First-principles data

- N<sub>4</sub>VW<sub>3</sub> (Pmm2, #25): r2SCAN+SOC electronic DOS in a window of about ±0.4 eV centered on the Fermi energy 0.510 states/eV per atom